Calculated properties

| Formula | Case | Method | Remark | lg(k_rev/s⁻¹), T = 250 °C | log10 γ (γ = reaction probability per collision) at 250 °C |
|---|---|---|---|---|---|
| clean TiN(100) | reaction RuCp2 → C10H9Ru* + H* (by C-H scission, on the surface's metal atoms; RuCp2 = bis(cyclopentadienyl)ruthenium) at a full inhibitor layer of 3-hexyne (bound by hexyne → C6H9* + ½ H2; 2.8 per nm²), 1.78 nm² supercell, gas pressure 10 Pa | transition-state theory on optB88-vdW//r²SCAN+rVV10 | not checked against measurements; a higher saddle may lie on the way; an unconfirmed saddle; with estimated vibrations | 6.2 | -24.2 |
| clean ruthenium (0001) surface | reaction Ru(EtCp)(NC4H4) → C11H12NRu* + H* (by C-H scission; Ru(EtCp)(NC4H4) = (ethylcyclopentadienyl)(pyrrolyl)ruthenium), 1.01 nm² supercell, gas pressure 10 Pa | transition-state theory on rev-vdW-DF2//r²SCAN+rVV10 | this method missed its lab check on sticking probabilities; crowded by its periodic images; with estimated vibrations | 7.5 | 0.0 |